Simulation summary

At the PBE0-D3(BJ)/SMD//B3LYP-D4 level, the aqueous cleavage of the Si-Ge bond of Si(GeH3)(OH)2-GeH3 (a cluster model of SiGe) by OH⁻ (1 further explicit water, etchant at 1 mol/L, associative path) (remark: this method missed its lab check; with so few waters the separated reactants lie too high, so the etchant seems too reactive) shows a ΔG(separated reactants → reactant complex) at 25 °C of -32.5 kJ mol⁻¹, a Gibbs energy change at 25 °C on going from the separated reactants to transition state 1 (Si-O formation accompanied by 2 H transfers) of 24.9 kJ mol⁻¹, a ΔG(INT1, adduct) at 25 °C relative to separated reactants of -25.8 kJ mol⁻¹, a ΔG(isolated reactants → transition state 2) for cleavage of the Si–Ge bond at 25 °C of -23.6 kJ mol⁻¹, a Gibbs free energy of the second intermediate (bond cleaved, new group on the central atom) relative to the separated reactants at 25 °C of -67.0 kJ mol⁻¹ and a G_rel of the 3rd TS (H transfer, T = 25 °C, zero at separated reactants) of -49.8 kJ mol⁻¹.
At the DFT-HSE06 level, Be on C's site in C [Fd-3m] (charge -1, spin 1/2, about C3v symmetry, nucleus: Be with 4 C at 1.63 to 1.79 Å, part of the defect, 1.79 Å from the atom with the most spin) shows an isotropic ⁹Be HFCC a_iso of 2.07 MHz, an axial hyperfine constant (A∥ − a_iso)/2 of the ⁹Be nucleus of -3.82 MHz, a CQ(⁹Be) of 2.05 MHz, an EFG asymmetry parameter η of 0.00, a spin density integrated over the atom's Voronoi cell of 0.112 electrons and a spin-up minus spin-down p occupation in the atom's PAW sphere of 0.088 electrons.
According to LAK ΔSCF on r2SCAN geometries, a Si atom (bonded to 3 O at 1.66 to 1.74 Å and 1 Ti at 2.78 Å; 1.2 Å from the defect's centre; 2.6 Å into the amorphous SiO2 from the electrode's outer plane) at an O vacancy (1.9 Å into the amorphous SiO2 from the electrode's outer plane) in a stack of amorphous SiO2 capacitor with TiN(001) electrodes and 1.7 excess O atoms per nm² (remark: atoms' shifts narrowly missed their lab check; one small model of the interface; the frozen core made Si's shifts 12% too large in test molecules) has a Si 2p binding energy shift with respect to the same atom without the defect of -1.52 eV.
At the harmonic transition-state theory on r2SCAN+rVV10//rev-vdW-DF2 level, the elementary step (CH3)3CNH2* → CH3C(CH2)(CH3)NH2* + H* on O-covered Ru(0001) with 9.8 preadsorbed O atoms per nm² (periodic surface cell of 1.02 square nanometres) (remark: the same calculation in rev-vdW-DF2 missed its lab check on clean surfaces' barriers; may be too fast, as any rise to the separated fragments isn't counted) shows a log10 of the forward rate constant in s⁻¹ at 200 °C of 5.5, a log10 of the forward rate constant in s⁻¹ at 300 °C of 6.7 and a log10 of the forward rate constant in s⁻¹ at 400 °C of 7.6.
According to DFT-r2SCAN, an O atom (bonded to 2 In and 2 Ga; 3.03 Å from the defect) at interstitial H (charge -1; as a hydroxyl; nearest metals Ga at 2.3 Å, Ga at 2.3 Å, Ga at 2.7 Å, In at 2.8 Å and In at 2.9 Å) in a-In–Ga–Zn–O with cation ratio In:Ga:Zn = 2:3:1 (remark: such values missed their lab check; a learned potential made the glass; metals trap two of the electrons, and in HSE06 such forms are almost never as stable as charge +1) has an electric quadrupole coupling constant C_Q of the O-17 nucleus of -1.85 MHz and an EFG asymmetry parameter η of 0.89.
According to DD-RSH-CAM, a Na-for-In substitution (Na_In) in Al1 In1 P2 [#115] has a minimum Na–P interatomic distance in charge state +1 of 2.70 Å, an off-centre displacement of the Na atom at charge +1 of 0.62 Å, a minimum Na–P interatomic distance in charge state 0 of 2.65 Å, an off-centre displacement of the Na atom at charge 0 of 0.23 Å, a minimum Na–P interatomic distance in charge state -1 of 2.61 Å and an off-centre displacement of the Na atom at charge -1 of 0.05 Å.
According to r2SCAN+rVV10, aluminum- and scandium-doped Pca2_1 HfO2 with the two dopants on 3.12% and 3.12% of the cation sites respectively and 1.56% of the O sites vacant for charge compensation (no applied stress, random alloy modelled by one Hf30AlScO63 SQS, single-domain, axis convention: 1 the longest axis, 3 parallel to P on the fluorite-referenced branch) (remark: not checked against measurements) has an e33 of -1.49 C/m², an e31 of -1.34 C/m², an e32 of -1.28 C/m², an e15 of -0.15 C/m² and an e24 of 0.59 C/m².
At the DFT-HSE06 level, Ir on Zr's site in monoclinic ZrO2 [P21/c] (net spin 3 μB at charge +2 and 2 μB at charge +1) (remark: the spin is unsure) shows a (2+/1+) double donor level above the valence band of 1.10 eV and a (2+/1+) double donor level below the conduction band of 4.19 eV.
According to r2SCAN on HSE06 geometries, a Zr–Hf defect pair (Zr_Al–Hf_Al) in wurtzite AlN (charge 0, spin 1, about Cs symmetry, nucleus: Al with 4 N at 1.82 to 1.90 Å, 3.22 Å from the atom with the most spin, mean of 2 alike) (remark: the ground state is unsure; the isotropic part lacks core polarization) has an isotropic component of the aluminum-27 hyperfine interaction of 15.9 MHz and a ²⁷Al dipolar hyperfine coupling b (A∥ = a_iso + 2b) of 1.04 MHz.
According to DFT-HSE06, a vacancy–Ti defect pair (V_Hf–Ti_Hf) in zircon-type HfSiO4 (charge -1, spin 1/2, about C1 symmetry, nucleus: Si with 4 O at 1.61 to 1.69 Å, 1.69 Å from the atom with the most spin) (remark: this charge is never the stable one) has a spin density integrated over the atom's Voronoi cell of -0.004 electrons, a s-orbital spin population in the atom's PAW sphere of -0.004 electrons, a spin-up minus spin-down p occupation in the atom's PAW sphere of -0.009 electrons and a d-orbital spin population in the atom's PAW sphere of 0.003 electrons.
According to r2SCAN molecular dynamics, one impact of a neutral 25 eV Ar atom on reconstructed F-terminated a-Al2O3 surface (polar angle 0°, aim 0.1 Å from highest Al, trajectory clearing F at 1.3 Å above the top by 0.84 Å and Al at the top by 0.10 Å, T_slab = 0 K, depth origin at the host's highest atom, positive downward) (remark: one trajectory, not a mean; a learned potential made the glass) has a projectile nearest-neighbour distance after 1.2 fs of 3.23 Å, a projectile nearest-neighbour distance after 7.1 fs of 2.61 Å, a projectile nearest-neighbour distance after 13 fs of 2.03 Å, a projectile nearest-neighbour distance after 20.4 fs of 1.65 Å, a projectile nearest-neighbour distance after 29.5 fs of 1.95 Å and a projectile nearest-neighbour distance after 41.2 fs of 1.88 Å.
At the ωB97M-V/SMD//B3LYP-D4 level, the aqueous oxidation of the Ge-H bond of Ge(GeH3)3-H (a germanium cluster model) by H2O2 with HCl (+3 explicit H2O, [preassociated etchant] = 1 M, one-step oxidation) (remark: this method missed its lab check; ωB97M-V's barriers for Ge and SiGe are far above those from measured etch rates) shows a Δ‡G at 25 °C (greatest increase from the reactants or any preceding local minimum) of 123.1 kJ mol⁻¹ and a log10(k_Eyring/s⁻¹) per bond at 25 °C with 1 mol/L pre-associated etchant of -8.8.
At the DFT-r2SCAN level, an In atom (bonded to 5 O; to 6 O without the defect; 2.23 Å from the defect) at an O vacancy (charge +2; the missing O was bonded to 3 In; nearest metals In at 1.9 Å, In at 2.2 Å, In at 2.5 Å, In at 3.0 Å and In at 3.2 Å) in amorphous In-Zn oxide (In:Zn = 2:1) (remark: not checked against measurements; a learned potential made the glass; without the cell's charged background, about 0.2 eV higher per unit of positive charge; with the core hole its sign may differ) shows a ΔEB(In 1s, initial state) with respect to the pristine-film In average of 0.20 eV and an initial-state In 1s core-level binding energy shift relative to the same atom in the defect-free structure of 0.29 eV.
According to DFT-r2SCAN, polar orthorhombic (Pca21) Hf0.5Zr0.5O2 with Mg on 6.25% of the cation sites and compensating vacancies on 3.12% of the O sites ((001) film at +2% biaxial strain, one quasi-random Hf15Zr15Mg2O62 cell, uniform polarization reversal with oxygen crossing the cation planes, through Pbcm) (remark: the same calculation in r2SCAN+rVV10 missed its lab check; real films switch at far lower fields) has an Ec,int from the path's maximum slope, forward direction of 28.2 MV/cm and an intrinsic Ec from the steepest slope of the path (backward) of 13.4 MV/cm.
At the harmonic transition-state theory on RPBE//rev-vdW-DF2 level, the reaction Al(C2H5)3* → Al(C2H5)2* + C2H5* on Al-terminated θ-CuAl2(001) precovered with 1.1 iPr-amd per nm² (1.83 nm² cell, iPr-amd: N,N'-diisopropylacetamidinate) (remark: the surface itself rearranges; the layer rearranges into a higher form than its reference, and a lower one may exist; no saddle was found on the path; may be too fast, as any rise to the separated fragments isn't counted; the reactant is unbound in this method, so this means little) shows a log10 of the forward rate constant in s⁻¹ at 200 °C of 12.3, a log10 of the forward rate constant in s⁻¹ at 300 °C of 12.4 and a log10 of the forward rate constant in s⁻¹ at 400 °C of 12.5.
According to RPBE, Al1 N1 Ti2 [#194] (MAX structure, stretched along [2-1-10] with every other stress component held at zero) (remark: the same calculation in r2SCAN missed its lab check; in r2SCAN an instability sets in before the peak) has an ideal tensile strength (ITS, first local maximum in true stress) of 30.4 GPa.
According to PBEsol + non-self-consistent spin-orbit coupling on rescaled r2SCAN geometries, a freestanding 3.11-nm-thick (10-10)-oriented thin film of Re [#194] (26 atomic layers, Re termination top and bottom, bulk-truncated d12 = 0.80 Å) has an electronic density of states at the Fermi energy, N(EF) of 0.749 states/(eV atom).
At the RPBE on rescaled r2SCAN geometries level, an I interstitial (I_i) in Al3 Ti1 [#139] (I kicks out one Al and occupies its site, I2 partial pressure of 1 bar, neglecting compound formation) (remark: not checked against measurements; the lowest interstitial has a host atom off its site, which may take a high barrier to reach; a lower, broken-up form of the interstitial isn't counted) shows a log10 of the equilibrium concentration of dissolved I in atoms per host atom at 100 °C of -75.2, a log10 of the equilibrium concentration of dissolved I in atoms per host atom at 400 °C of -43.8 and a log10 of the equilibrium concentration of dissolved I in atoms per host atom at 800 °C of -29.2.
At the DFT-HSE06 level, an O–S defect pair (O_i–S_O) in α-quartz SiO2 (charge +1, spin 1/2, about C1 symmetry, nucleus: Si with 4 O at 1.58 to 1.69 Å, 2.82 Å from the atom with the most spin) (remark: the isotropic part lacks core polarization) shows a ²⁹Si isotropic hyperfine coupling constant of 3.98 MHz and an axial spin-dipolar term b of the ²⁹Si A-tensor (A∥ = a_iso + 2b) of -0.96 MHz.
According to DFT-HSE06, Pt on Hf's site in HfZrO4 [Pc] (polar orthorhombic phase, Hf and Zr in alternate (001) planes, charge +1, spin 1/2, about C1 symmetry, nucleus: O with 1 Pt at 2.03 Å, 2 Zr at 2.13 to 2.28 Å and 1 Hf at 2.47 Å, 3.16 Å from the atom with the most spin) has a smallest-magnitude principal value of the ¹⁷O hyperfine tensor of 0.09 MHz, a principal component of A(¹⁷O) with the second-largest magnitude of -0.48 MHz, a ¹⁷O HFC principal value Aii (greatest in magnitude) of -20.5 MHz and a core correction A1c to the ¹⁷O Fermi-contact hyperfine coupling of 5.07 MHz.
At the binary-encounter-Bethe (BEB) theory on G0W0 levels//ωB97X-D3(BJ) level, gaseous Pt(CO)2(SMe2) (name: dicarbonyl(dimethyl sulfide)platinum) (remark: not checked against measurements) shows a total electron ionization cross section at 70 eV of 23.9 Å², a total electron ionization cross section at 100 eV of 23.3 Å², a total electron ionization cross section at 200 eV of 18.8 Å², a total electron ionization cross section at 500 eV of 11.2 Å² and a total electron ionization cross section at 1000 eV of 6.81 Å².
According to ωB97M-V/SMD//B3LYP-D4, the first intermediate in the aqueous cleavage of the Si-N bond of Si(OSi(OH)3)(OH)2-NHSiH3 (a cluster model of nitride with silica on it) by OH⁻ with N(CH3)4⁺ (3 further explicit waters, etchant at 1 mol/L, its parts already together, associative path; at this point: adduct) has a Si–N(leaving group) Wiberg bond index of 0.68, a charge of the central Si in Knizia's intrinsic atomic orbital scheme of 1.82 e and an IAO partial charge of the leaving nitrogen atom of -1.16 e.
At the r2SCAN+rVV10 level, antipolar orthorhombic (Pbca) ZrO2 with Se on 6.25% of the anion sites (Zr32O60Se4 supercell, zero stress) (remark: not checked against measurements) shows a smallest pseudocubic lattice constant of 5.113 Å, a pseudocubic lattice parameter bpc, with apc ≤ bpc ≤ cpc of 5.157 Å and a largest of the three pseudocubic cell lengths of 5.359 Å.
At the transition-state theory on PBEsol level, a single Cr adatom at an A step (with a square microfacet) of Pt(111) (remark: the same calculation in r2SCAN+rVV10 missed its lab check on barriers) shows a rate constant k(25 °C) per path for hops along the step's lower edge of 2.7 s⁻¹, a rate constant k(100 °C) per path for hops along the step's lower edge of 830 s⁻¹, a rate constant k(250 °C) per path for hops along the step's lower edge of 580000 s⁻¹ and a rate constant k(400 °C) per path for hops along the step's lower edge of 2.2e+07 s⁻¹.